{"compound": "bare Ge(100), with buckled dimers (p(2×2))", "system": "surface Ge atom (bonded to 3 Ge, and to Cl of the adsorbate; 0.5 Å below the adsorbate-free surface's top heavy atom; one of 2 alike) beside reacted Cl2 (split into 2 × Cl (on Ge)), coverage 0.78 per nm²", "method": "r2SCAN+rVV10", "remark": "other products may be lower", "Ge-Ge bond length (min) [Å]": 2.46, "largest bonded Ge–Ge distance [Å]": 2.53, "surface–adsorbate Ge–Cl bond length [Å]": 2.18}